Calculated properties

tetragonal Al2 Au1 Na1 Se4 (space group I-4) | PET-MAD-S 1.6 (machine-learned potential) (remark: doubtful: the cell and its end members may not have kept one structure) | energy of mixing from NaAlSe2 and AuAlSe2 in the I-42d structure 13.26 meV/atom